Simulation summary

cubic diamond (C), fluorine on a lattice site, charge -2, spin 1/2, about Cs symmetry, nucleus: C with 4 C at 1.52 to 1.55 Å, 2.31 Å from the atom with the most spin | r2SCAN on HSE06 geometries | spin density integrated over the atom's Voronoi cell 0.039 electrons
cassiterite (SnO2), aluminum at an interstitial site, μ_i = μ_i(pure element) for every species | hybrid DFT (HSE06) (remark: a lower state may be missing; not checked against measurements) | formation energy ΔE_f with the Fermi level at the center of the bandgap -5.09 eV | favored charge state for the Fermi level at the gap center 3 e | energy of formation for net charge +3 with the electron chemical potential at the VBM -9.38 eV
dissociative electron attachment to gas-phase TeOF3 yielding TeOF2⁻ + F | PBE0-D3(BJ)//ωB97X-D3(BJ) (remark: not checked against measurements) | thermochemical reaction threshold ΔE(0 K) -0.22 eV
all-amorphous HfO2-on-In3GaZn2O8 stack, model's only O atom bonded to two Hf, one In and one Zn in the amorphous HfO2 in a stack | PBEsol on HSE06 geometries (remark: atoms' shifts narrowly missed their lab check; one small model of the interface; includes this model's interface dipole) | O 1s binding energy shift in the initial-state approximation, relative to the average binding energy in the interior of the amorphous In3GaZn2O8 0.23 eV
amorphous InGaZnO4 cooled from the melt at 270 K/ps, O atom (neighbours Ga at 1.79 Å (which has 4 O), Zn at 1.93 Å (4 O), Zn at 1.99 Å (4 O); 2.6 Å from the defect) at interstitial H (charge -1; as H on metal; nearest metals Ga at 1.6 Å, Ga at 2.0 Å, In at 2.6 Å, Zn at 3.5 Å and Zn at 3.5 Å) | HSE06 ΔSCF on r2SCAN geometries (remark: not checked against measurements; a learned potential made the glass; usually not the lowest form at this charge; without the cell's charged background, about 0.2 eV higher per unit of positive charge) | E_B(O 1s) − ⟨E_B(O 1s, defect-free film)⟩ -0.65 eV
the gas-phase dissociative electron attachment e⁻ + RuO3 → RuO2 + O⁻ | B2GP-PLYP-D3(BJ)//ωB97X-D3(BJ) (remark: not checked against measurements) | thermochemical reaction threshold ΔE(0 K) 3.42 eV
HfO2:Ba (Pca2₁, 3.12% cation-site substitution, 1.56% of O sites vacant for charge balance), Hf31BaO63 SQS (one configuration), (111) film, in-plane strain -2% biaxial, single domain, long axis labelled 1, polarization axis labelled 3 with its sense taken from the fluorite parent | DFT (r2SCAN) (remark: not checked against measurements) | effective thin-film piezoelectric coefficient d33,f (substrate-clamped, along the surface normal) -3.56 pm/V
a-Al2O3 with a surface OH coverage of 7.2 per nm², reaction Mo(cht)(CO)3 → Mo(cht)(CO)2* + CO (Mo(cht)(CO)3 = tricarbonyl(cycloheptatriene)molybdenum) at a full inhibitor layer of acetic acid (bound by AcOH + OH* → C2H3O2* + H2O; 5.4 per nm²), less one molecule per cell,, in-plane cell area 1.11 nm² | HSE06-D3(BJ)//r2SCAN+rVV10 (remark: not checked against measurements; a spectator ligand has slipped on or left its metal; one patch of a glass that a learned potential made; the reference layer relaxed to a lower form; the slab has a lower form) | saddle-point energy relative to the isolated reactants 1.95 eV | activation energy E_a referenced to the adsorbed state 2.87 eV | ΔE_TS = E_TS(with inhibitor) − E_TS(without inhibitor), best site on each surface 1.68 eV | ΔE_r for forming the adsorbed products from the non-interacting reactants 1.90 eV | overall reaction energy, separated reactants to separated products 1.76 eV
AlCl3 adsorbed on β-Si3N4(0001) with 6.0 NH2 and 6.0 NH per nm², coverage 0.67 per nm², intact | r2SCAN+rVV10 | adsorbate charge state from Bader charge analysis (net charge, electron gain negative) -0.04 e | adsorption-induced change in vacuum level, ΔE_vac 1.38 eV
anatase (TiO2), iron incorporated on the titanium sublattice, lowest-energy structure taken separately for each charge | DD-r2SCAN (remark: not checked against measurements) | relaxation volume of the defect with charge 0 -1.4 Å³
Mo(CO)5 + H2O dissociation channel of the isolated Mo(CO)5(OH2) molecule | PBE0-D3(BJ)//ωB97X-D3(BJ) (remark: not checked against measurements) | BDE(0 K) 0.75 eV
Ta (space group Im-3m), Au on Ta's site at the coherent twin boundary on (112), after a lateral shift from the ideal structure | RPBE on r2SCAN geometries (remark: not checked against measurements) | E_seg at the site nearest the fault plane, negative for binding 0.018 eV
MgO:Be (rock salt, 8 Be_Mg in 16 f.u.), most favorable arrangement found, cell and ions relaxed, space group P1, referred to pseudo-cubic axes a ≤ b ≤ c | DFT (PBEsol) (remark: not checked against measurements; the rock-salt cell is probably only metastable; the rock-salt cell is far from its ideal form; includes local shifts around the defects) | average polar shift of Mg in the a direction 0.033 angstrom | average b-axis polar displacement of magnesium atoms 0.084 angstrom | mean polar displacement Δ_Mg along c 0.176 angstrom | point-charge polarization with formal ionic charges 36.1 μC/cm²
gas-phase reaction Ru(EtCp)Et(CO)2 → Ru(EtCp)(CO)2 + Et | a collision-limit estimate on PBE0-D3(BJ) (remark: not checked against measurements) | log10 of the upper-bound first-order rate constant (s⁻¹) in the high-pressure limit at 200 °C -2.5 | log10 of the upper-bound first-order rate constant (s⁻¹) in the high-pressure limit at 300 °C 1.5 | log10 of the upper-bound first-order rate constant (s⁻¹) in the high-pressure limit at 400 °C 4.3
C dangling bond with three Si neighbors and an added H atom near the polar 4H-SiC/SiO2 interface, depth 0.9 Å in the 4H-SiC, SiO2 on C-face (000-1), interface 2 | HISS (remark: one site in one model; a lower structure may be missing; the same calculation in HSE06 missed its lab check) | E_b(H) at constant q = 0 (vs. free H atom, E_b > 0 means bound) 4.37 eV | binding energy relative to an isolated H atom (positive if bound) with the Fermi level at the 4H-SiC valence band maximum 4.37 eV | energy released on binding a free H atom with the Fermi level in the middle of the 4H-SiC band gap 4.37 eV | E_b vs. free H atom (E_F = E_c of 4H-SiC, > 0 if bound) 2.97 eV
borosilicate glass (BSG) with 4 B atoms per 15 Si atoms (Si30B8O72 cell), reaction Si-O + HF → Si-F + H-O of one molecule with one Si-O bond, one typical bond, r = 1.63 Å, θ(Si–O–Si) = 124°, nearest neighbors of attacked Si: 4 O, of leaving O: 2 Si | PBE0-D3(BJ) on r2SCAN+rVV10 geometries (remark: the glass is a bond-switching model; the highest of 2 saddles) | calculated E_g (Γ point, TS) 8.27 eV
clean (110) surface of RuAl, Cl atom (in Cl4Mo; bonded to Mo, and to Ru of the surface; one of 2 alike) of reacted MoCl5 (split into Cl4Mo (on Al and Ru) and Cl (on Al and Ru)), surface coverage 1.00 nm⁻² | r2SCAN ΔSCF on r2SCAN+rVV10 geometries (remark: its lab check passed, but had no case like this; other products may be lower) | Cl 2p3/2 core-level binding energy (CLBE, Fermi-level reference, aligned to one measured peak) 198.51 eV
MoSi2 (space group I4/mmm), off-center N on Mo's site | RPBE (remark: not checked against measurements) | ΔE_f relative to the most stable N site (Mo-rich limit set by E_f = 0 for a native defect) 4.36 eV | ΔE_f relative to the most stable N site (Si-rich limit set by E_f = 0 for a native defect) 0.00 eV | ΔE_f relative to the most stable N site (midpoint chemical potentials) 0.44 eV
Si(110) saturated with one H on every outermost Si atom, reaction Si-H* + HfCl4 → Si-HfCl3* + HCl (ligand exchange on a hydrogen-ended surface), in-plane supercell area 1.25 nm² | transition-state theory on HSE06-D3(BJ)//r2SCAN+rVV10 (remark: not checked against measurements) | log10 of the rate constant in s⁻¹ from the adsorbed state at 300 °C -4.2 | log10 of the rate constant in s⁻¹ from the adsorbed state at 400 °C -1.6
amorphous ternary oxide containing indium and gallium in a mole ratio of 1 to 1, O atom (bonded to 3 In and 1 Ga; 2.95 Å from the defect) at interstitial H (charge -1; as H on metal; nearest metals Ga at 1.7 Å, In at 2.0 Å, Ga at 2.7 Å, In at 3.3 Å and In at 3.3 Å) | DFT (r2SCAN) (remark: such values missed their lab check; a learned potential made the glass; usually not the lowest form at this charge) | ¹⁷O quadrupolar coupling constant C_Q 1.87 MHz | asymmetry parameter of the nuclear quadrupole interaction 0.49
TaN (space group P-6m2), Al migration by the vacancy mechanism, on Ta's site, paired with a vacancy of Ta | DFT (r2SCAN) (remark: not checked against measurements; a structure wasn't relaxed in its final electronic state; activation energies built on it missed their lab check) | migration barrier within the (001) plane 3.41 eV | upper-bound activation energy for migration in three dimensions 4.37 eV | highest saddle-point energy for solute jumps, relative to the most stable solute–vacancy pair 1.20 eV
4H-SiC, nitrogen at an interstitial site paired with oxygen at an interstitial site, 4H polytype, charge state 0, S = 1/2, approximately Cs symmetry | DD-PBE0 on HSE06 geometries (remark: this charge is never the stable one) | net unpaired spin on all carbon atoms combined 0.38 electrons | net unpaired spin on all nitrogen atoms combined 0.34 electrons | net unpaired spin on all oxygen atoms combined 0.08 electrons | net unpaired spin on all silicon atoms combined 0.19 electrons
free-standing (-111) slab of monoclinic (P21/c) ZrO2 with 2 cation layers, 4 O per face in a 44 Å² surface unit cell, each replaced with 2 F | r2SCAN+rVV10 (remark: not checked against measurements; it may have no barrier to the lower form; only metastable) | (d_1,2 − d_bulk)/d_bulk for cation planes numbered from the face with higher E_vac 6.7 %
W (space group Im-3m), [110] tensile deformation with full transverse and shear relaxation | DFT (r2SCAN) | ρv² of the slowest elastic wave at 15% elongation 25.7 GPa | ρv² of the slowest elastic wave at 20% elongation 7.2 GPa